HSE06 (partly with r2SCAN force constants) + T-matrix predicts that Er on the Ga site in zinc-blende gallium monoarsenide (No. 216) (zero net charge) (remark: not checked against measurements; from a small supercell, whose images affect the defect strongly) has a lowest frequency of resonant phonon scattering, identified from phase shifts, sharp or broad of 1.4 THz.
r2SCAN + T-matrix predicts that Sb on the Si site in 4H-carborundum (No. 186) (4H host, defect with net charge +1 on the hexagonal silicon lattice site) (remark: not checked against measurements; the defect's scattering is probably a little low; a charged defect's resonance can depend on the cell's size) has a lowest frequency of resonant phonon scattering, identified from phase shifts, sharp or broad of 5.0 THz.
PBEsol (partly with r2SCAN force constants) + T-matrix predicts that K on Si's site in beta-Si3N4 (P63/m) (charge -3, K relaxed off the site, like an interstitial beside a vacancy) (remark: not checked against measurements; the defect's scattering is probably a little low; a charged defect's resonance can depend on the cell's size; this method makes the pure crystal's conductivity far too high; rough, as a distortion around the defect is nearly unstable) has a lowest frequency of resonant phonon scattering, identified from phase shifts, sharp or broad of 2.8 THz.
r2SCAN + T-matrix predicts that Zr on the In site in IGZO (No. 160) (ordered cell, defect charge +1) (remark: not checked against measurements; the defect's scattering is probably a little low; a charged defect's resonance can depend on the cell's size; the change in the bonds probably reaches beyond the atoms calculated; the real, disordered material conducts heat much less well) has a lowest frequency of resonant phonon scattering, identified from phase shifts, sharp or broad of 2.3 THz.
HSE06 (partly with r2SCAN force constants) + T-matrix gives interstitial Cu in alpha-Al2O3 (R-3c) (charge +2, 1 unpaired electron) (remark: not checked against measurements; the defect's scattering is probably a little low; a charged defect's resonance can depend on the cell's size; leaves out scattering by the defect's spin or reorientation) a lowest frequency of resonant phonon scattering, identified from phase shifts, sharp or broad of 4.9 THz.
PBEsol (partly with r2SCAN force constants) + T-matrix gives Gd on the Al site in w-aluminium nitride (zero net charge) (remark: not checked against measurements) a lowest frequency of resonant phonon scattering, identified from phase shifts, sharp or broad of 2.8 THz.
r2SCAN + T-matrix gives Nb at a substitutional site in carbon (No. 227) (relaxed off-site Nb configuration, +1 charge state) (remark: not checked against measurements) a lowest frequency of resonant phonon scattering, identified from phase shifts, sharp or broad of 7.0 THz.